Calculated properties

- Ag₃Zn, (111)-oriented film, around 9 angstroms thick, outermost silver swapped out for platinum: PBEsol mean nearest-neighbour (NN) spacing 2.684 Å, geometric thickness (center to center of the outermost atoms) 6.890 Å, distance from a substituted site to the nearest host atom in the film 2.597 Å
- β-Ge₃N₄: PBE computed widest gap in the density of states around EF 1.867 eV, computed gap between the highest occupied and lowest unoccupied levels 1.867 eV